DFT results

triclinic Bi2 O5 S1 [P1] was studied in r2SCAN (remark: signs depend on the cell's orientation), where its r13 Pockels coefficient equals 3.29 pm/V, its r53 Pockels coefficient equals -2.46 pm/V, its r12 Pockels coefficient equals 2.34 pm/V, its r62 Pockels coefficient equals -2.24 pm/V, its r32 Pockels coefficient equals 1.98 pm/V and its r33 Pockels coefficient equals -1.56 pm/V.
orthorhombic Ga4 O7 Sn1 [Pmn2$_{1}$] (at a temperature of 300 K) was studied in r2SCAN, where its phonon frequency below which 50% of the heat is carried for a grain size of 100 nm equals 51 cm-1 and its phonon frequency below which 90% of the heat is carried for a grain size of 100 nm equals 232 cm-1.
N-type conduction in chalcopyrite-type CuPN$_{2}$ was studied in PBEsol on HSE06 bands+SOC, where its drift mobility at 300 K equals 700 cm²/(V s), its μ$_{w}$ (300 K) equals 170 cm²/(V s), its diffusion constant at 300 K equals 18 cm²/s, its transport relaxation time τ at 300 K equals 160 fs, its acoustic-mode share of the electrical resistance to the nearest 5 per cent equals 5 and its 300 K effective mass for conductivity calculations equals 0.39 mₑ.
hexagonal Cl9 Cs3 Mo2 [P6$_{3}$/mmc] was studied in r2SCAN+U+rVV10, where its one-dimensional rms displacement of Cs atoms at 298 K equals 0.158 angstrom, its one-dimensional rms displacement of Mo atoms at 298 K equals 0.124 angstrom and its one-dimensional rms displacement of Cl atoms at 298 K equals 0.151 angstrom.
Positive charge carriers (holes) in orthorhombic Bi1 F1 S1 [Pnma] was studied in r2SCAN+SOC, where its Seebeck coefficient S at T = 300 K and doping concentration 1e+18 cm⁻³ equals 679 μV K⁻¹, its Seebeck coefficient S at T = 300 K and doping concentration 1e+19 cm⁻³ equals 482 μV K⁻¹, its Seebeck coefficient S at T = 300 K and doping concentration 1e+20 cm⁻³ equals 289 μV K⁻¹ and its Seebeck coefficient S at T = 300 K and doping concentration 1e+21 cm⁻³ equals 122 μV K⁻¹.
monoclinic Be2 O5 Sr3 [P2$_{1}$/c] was studied in r2SCAN, where its E above hull equals 3 meV per atom, its cohesive energy of the solid equals 5.70 eV per atom and its calculated density equals 4.31 g/cm^3.
Within r2SCAN, rhombohedral Al10 Mg1 O16 [R3m] is found to have an average linear TEC at T = 1000 K of 7.7 ppm/K and an average linear TEC at T = 1300 K of 7.9 ppm/K.
Within r2SCAN, α-lanthanum disulfide [P2$_{1}$/c] (at a temperature of 600 K) is found to have an ω at 50% κ$_{ph}$ accumulation of 54 cm-1 and an ω at 90% κ$_{ph}$ accumulation of 135 cm-1.
monoclinic Au1 Ca1 Sc1 Se3 [P2$_{1}$/m] was studied in r2SCAN+SOC (remark: The undoped crystal's own electrons and holes change the coefficient by 10 μV/K or more up to 10¹⁹ per cm³ at 300 K, up to 10²⁰ at 600 K and up to 10²⁰ at 900 K, and the second set's often at heavier doping and lower temperature too. Those values hang on the gap, and on giving electrons and holes the same relaxation time. r2SCAN usually makes a gap too narrow. HSE06 gives these bands a gap of 0.18 eV), where its undoped electrical conductivity over relaxation time along the best-conducting direction at 300 K equals 3.4 ×10¹⁸ per Ω m s, its undoped electrical conductivity over relaxation time along the best-conducting direction at 600 K equals 8.8 ×10¹⁸ per Ω m s, its undoped electrical conductivity over relaxation time along the best-conducting direction at 900 K equals 14 ×10¹⁸ per Ω m s, its undoped σ/τ along the second-best conducting axis at 300 K equals 2.2 ×10¹⁸ per Ω m s, its undoped σ/τ along the second-best conducting axis at 600 K equals 6.0 ×10¹⁸ per Ω m s and its undoped σ/τ along the second-best conducting axis at 900 K equals 9.8 ×10¹⁸ per Ω m s.
trigonal ordered CuIn$_{0.5}$Ga$_{0.5}$O$_{2}$ [P$\bar{3}$m1] was studied in r2SCAN, where its E above hull equals 66 meV per atom, its cohesive energy of the solid equals 4.41 eV per atom and its calculated density equals 6.36 g/cm^3.
Within r2SCAN+SOC, orthorhombic Ga2 Ir1 [Cmcm] (remark: The undoped crystal's own electrons and holes change the coefficient by 10 μV/K or more up to 10²¹ per cm³ at 300 K, up to 10²¹ at 600 K and up to 10²¹ at 900 K, and the second set's often at heavier doping and lower temperature too. Those values hang on the overlap, and on giving electrons and holes the same relaxation time. HSE06 gives these bands no gap) is found to have a Seebeck coefficient S$_{c}$ of the undoped material at 300 K of -1 μV K⁻¹, a Seebeck coefficient S$_{c}$ of the undoped material at 600 K of -1 μV K⁻¹ and a Seebeck coefficient S$_{c}$ of the undoped material at 900 K of 0 μV K⁻¹.
Within r2SCAN+SOC, n-type conduction in tetragonal O4 Rh1 Ta1 [I4$_{1}$md] (remark: The undoped crystal's own electrons and holes change the coefficient by 10 μV/K or more up to 10¹⁸ per cm³ at 900 K, and the second set's often at heavier doping and lower temperature too. Those values hang on the gap, and on giving electrons and holes the same relaxation time. r2SCAN usually makes a gap too narrow. HSE06 gives these bands a gap of 2.72 eV) is found to have a Seebeck coefficient S at T = 600 K and doping concentration 1e+18 cm⁻³ of -741 μV K⁻¹, a Seebeck coefficient S at T = 600 K and doping concentration 1e+19 cm⁻³ of -542 μV K⁻¹, a Seebeck coefficient S at T = 600 K and doping concentration 1e+20 cm⁻³ of -345 μV K⁻¹ and a Seebeck coefficient S at T = 600 K and doping concentration 1e+21 cm⁻³ of -158 μV K⁻¹.